r2SCAN+rVV10 run on PtS2SeSn (C2/m) finished: mean bond length between the Pt site and its 4 nearest neighbours = 2.396 Å